DFT results

With RPBE ΔSCF on r2SCAN+rVV10 geometries, we obtain for a surface Ru atom (bonded to H and 9 Ru; 1.2 Å below the adsorbate-free surface's top heavy atom) beside intact adsorbed trimethyl(pyrrolidino)silane on Ru(0001), with a quarter layer of O in hcp hollows (2×2) (coverage 0.99 per nm²) (remark: its lab check passed, but had no case like this) a Ru 3d5/2 binding energy (referenced to the Fermi level, calibrated to one measured line) of 279.58 eV and a Ru 3d5/2 core-level shift with respect to the substrate line of -0.42 eV. Calculations on a surface Ru atom (bonded to 6 Al and 4 Ru, and to Cl of the adsorbate; level with the adsorbate-free surface's top heavy atom; one of 2 alike) beside reacted SOCl2 (split into OS (on Al and Ru) and 2 × Cl (on Al and Ru)) on bare RuAl(110) surface (coverage 1.00 per nm²) with r2SCAN ΔSCF on r2SCAN+rVV10 geometries (remark: its lab check passed, but had no case like this; its calibration, in a metal, may not carry over; other products may be lower) yield a Ru 3d5/2 binding energy (referenced to the Fermi level, calibrated to one measured line) of 278.64 eV.